First-principles data

HSE06 hybrid DFT gives RbSnCl3 (rubidium tin trichloride) (space group P21/m, #11) a shortest distance between two atoms of 2.501 Å.
DFT (PBEsol) gives H at the O position in CuBiO2 (space group Immm, #71) (1 in 16) a substitution energy of 3.06 eV.